First-principles data

Task: estimate the r2SCAN meta-GGA result for La2NTeF (No. 12).
Answer: formation enthalpy -2.62 eV/atom

Q: What does DFT (PBEsol) give for Al2Cu (No. 139)?
A: The formation enthalpy is -0.10 eV/atom.
When Al2Cu (I4/mcm) is measured, the formation enthalpy is -9.75 kcal/mol (298 K).